DFT results

At the r2SCAN+U level, NiCrO$_{2}$ (R-3m) shows a volume of 11 Å³ per atom. At the r²SCAN level, LaRe4B4 (P42/n) shows a formation energy of -0.4 eV per atom. At the r²SCAN level, Cs$_{2}$CaTa$_{2}$O$_{7}$ (Imm2) shows a bulk modulus of 59 GPa. At the r²SCAN level, YIrGa (P-62m) shows a bulk modulus of 130 GPa. At the r2SCAN+U level, KBiV$_{2}$O$_{6}$ (I4mm) shows a largest atomic moment of 0.71 μB, a magnetisation of 0.00 T and a lead of parallel spins over the best other order of -9 meV per magnetic atom. At the r²SCAN level, YMnIn (P-62m) shows a net magnetic moment of 0.5 μB per atom. According to r²SCAN, jacutingaite-type HgPd$_{2}$Se$_{3}$ has a net magnetic moment of 0.0 μB per atom. At the r²SCAN level, MnPt$_{15}$Al$_{4}$ (P4/mmm) (remark: the magnetic order is undecided) shows a largest atomic moment of 4.07 μB, a magnetisation of 0.18 T, a size of the spin polarisation at Fermi level of 9 % and a lead of parallel spins over the best other order of 1 meV per magnetic atom. According to HSE06+D3, Cs$_{4}$BiBr$_{3}$ (C2/m) has a volume of 41 Å³ per atom. According to r²SCAN, EuAl2Si2 (P-3m1) has a density of 4.06 g/cm³, an energy above competing phases of -32 meV/atom, a cohesive energy of 4.14 eV/atom and a states at Fermi level of 0.33 per eV per atom. At the r²SCAN level, Cs$_{2}$NaTlH$_{6}$ (Fm-3m) shows a density of 4.68 g/cm³, an energy above competing phases of 116 meV/atom and a cohesive energy of 1.90 eV/atom. According to r2SCAN+rVV10, alpha-germanium has a net magnetic moment of 0.0 μB per atom. At the r²SCAN level, Gd6PtAg2 (P-62m) shows a theoretical band gap of 0.0 eV. According to r²SCAN, Rb$_{3}$AgC$_{4}$ (R-3m) has an electronic permittivity by r2SCAN of 2.78. At the a test of r2SCAN's magnetic order (no splitting calculated) level, Rb$_{2}$Mn$_{3}$Te$_{4}$ (Ibam) shows a mean altermagnetic splitting in HSE06 of 0.000 eV. According to r2SCAN+rVV10, Cs$_{2}$As$_{3}$ (R-3c) has a formation energy of -0.6 eV per atom.